First-principles data

Sr2Pd3ZnSi4 in P-4m2, tetragonal by HISS -> bulk elastic modulus 97 GPa
HfCoAl2 in Cmcm by MACE-MPA-0 (machine-learned potential) -> bulk elastic modulus 145 GPa
CaMg2ZnN in P4/mmm, tetragonal by PET-MAD-S 1.6 (machine-learned potential) -> bulk elastic modulus 66 GPa
YNi2Al2 in I4/mmm, tetragonal by PET-OMat-S (machine-learned potential) -> bulk elastic modulus 104 GPa